Computed values

crystal & space group & system & functional & result \\
\hline
sodium gallate (NaGaO$_2$) & I-42d, tetragonal & - & PBEsol & formation energy -1.9 eV per atom \\
LaRh2GaGe & I4mm & Al substituting for Ga, 1 in 5 & r2SCAN+D3(BJ)-ATM+SOC & substitution energy -0.1 eV \\